Rb2MgCdF6 (space group Fm-3m); hybrid DFT (HSE06); computed band gap: 7.25 eV
GaAl2Sb3 (space group P3m1); optPBE-vdW; formation energy: -0.19 eV per atom
AgTiBi2Te4 (space group P2/m), at 2 GPa; DFT (r2SCAN); computed band gap: 0.00 eV
ordered Hf0.5Ti1.5N (space group P4mm), uniaxially strained by +2.25% along [001]; vdW-DF3-opt2; density of states within about 0.2 eV of the Fermi level: 0.500 states/eV per atom